Simulation summary

aluminum-doped tetragonal ZrO₂ (space group P42/nmc) with Al on 6.25% of its cation sites and compensating vacancies on 1.56% of its O sites (clamped to the polar phase's (111) plane at 0% biaxial strain, in its own lowest orientation, one quasi-random Zr30Al2O63 cell) was studied in PBEsol (remark: not checked against measurements), where its computed band gap E_g (counting any defect levels) equals 3.8 eV. h-BN-like Al₀.₆₇Sc₀.₃₃N with 16.7% Lu substitution on the cation sublattice, layers constrained to be planar (stress-free, one quasi-random Al24Sc16Lu8N48 cell) was studied in LDA (remark: the same calculation in HSE06 missed its lab check), where its computed band gap E_g (counting any defect levels) equals 0.9 eV. wurtzite-type Al₀.₇₅Sc₀.₂₅N doped with magnesium on 2.08% of the cation sites and oxygen on 2.08% of the anion sites (stress-free, one quasi-random Al35Sc12MgN47O cell) was studied in LDA (remark: the same calculation in HSE06 missed its lab check), where its computed band gap E_g (counting any defect levels) equals 3.2 eV. α-PbO₂-type TiO₂ with 4 F substituted for O and 1 Ti vacancy per 16 formula units (lowest arrangement found, stress-free, space group C2) was studied in HSE06 on r2SCAN+rVV10 geometries (remark: not checked against measurements; the α-PbO2-type cell's phonons weren't tested), where its computed band gap E_g equals 4.3 eV. the 180° DW parallel to (11-20) in R3c LiTaO₃ (the Y wall, at +2% biaxial strain across the polar axis) was studied in r2SCAN+rVV10 (remark: not checked against measurements), where its computed band gap E_g (of a single domain, on the supercell's k-mesh) equals 4.3 eV, its computed band gap E_g (with the walls, on the supercell's k-mesh) equals 4.0 eV, its VBM shift relative to a single domain equals 0.04 eV and its conduction band minimum relative to that of a single domain equals -0.27 eV. Within PBEsol, monoclinic HfO₂ (P21/c) (clamped to the polar phase's (011) plane at -3% biaxial strain, in its own lowest orientation) (remark: not checked against measurements) is found to have a computed band gap E_g of 4.2 eV. Within HSE06 on r2SCAN+rVV10 geometries, 5-layer MoS₂ with AbA BcB AbA BcB AbA stacking (sites lettered from the bottom, anions in capitals) (remark: not checked against measurements) is found to have a computed band gap E_g of 1.5 eV. Within HSE06 on r2SCAN+rVV10 geometries, Ce-substituted Hf₀.₂₅Zr₀.₇₅O₂ (monoclinic, P21/c) with a Ce cation fraction of 6.25% (stress-free, one quasi-random Zr23Hf7Ce2O64 cell) (remark: not checked against measurements) is found to have a computed band gap E_g (counting any defect levels) of 4.1 eV. Within HSE06 on r2SCAN+rVV10 geometries, HfO₂:(Ga,Nb) in the polar Pca2₁ phase, on 12.5% and 12.5% of cation sites respectively (stress-free, one quasi-random Hf24Ga4Nb4O64 cell, uniform polarization reversal through the tetragonal structure) (remark: the tetragonal structure is distorted) is found to have a computed band gap E_g (at the transition state) of 4.7 eV. Within PBEsol, aluminum-doped tetragonal HfO₂ (space group P42/nmc) with Al on 6.25% of its cation sites and compensating vacancies on 1.56% of its O sites (clamped to the polar phase's (111) plane at 0% biaxial strain, in its own lowest orientation, one quasi-random Hf30Al2O63 cell) (remark: not checked against measurements; the tetragonal cell is distorted, and is tetragonal only on average) is found to have a computed band gap E_g (counting any defect levels) of 4.2 eV. Cr-doped polar orthorhombic HfO₂ (Pca2₁) with Cr on 6.25% of cation sites and charge-compensating vacancies on 1.56% of O sites (stress-free, one quasi-random Hf30Cr2O63 cell) was studied in r2SCAN (remark: not checked against measurements), where its computed band gap E_g (counting any defect levels) equals 2.7 eV. Within DD-PBE0 on r2SCAN+rVV10 geometries, GdScO₃ with the perovskite structure ((001) film at +2% biaxial strain, space group P21/m) (remark: not checked against measurements; 4f levels left out) is found to have a computed band gap E_g of 6.6 eV.